Computed values

- Ta2O5 in Cm, -1.6% uniaxial strain along [001]: DFT-PBE strain energy per atom 3.049 meV atom⁻¹, uniaxial stress (+ tensile, − compressive) -4.372 GPa